Calculated properties

Sn9CdSb2O24 in No. 3 | r2SCAN, averaged at 300 K | direction-averaged hole mass 4.39 m_e
CrOBr in No. 59 | r2SCAN+rVV10, averaged at 300 K | direction-averaged hole mass 1.05 m_e
Mn4SeS3 in P4/mmm | r2SCAN+rVV10, averaged at 300 K | direction-averaged hole mass 0.39 m_e
ScIn3O6 in R3 | a calculation of effective masses (r2SCAN on HSE06's structure, without spin-orbit coupling) | direction-averaged hole mass 3.17 m_e | electron density-of-states effective mass 0.30 m_e | m*_e along the lightest axis 0.29 m_e | effective electron mass m_n* in the direction of largest mass 0.32 m_e | energy separation to the next conduction band at the CBM 2.86 eV | hole density-of-states effective mass 13.73 m_e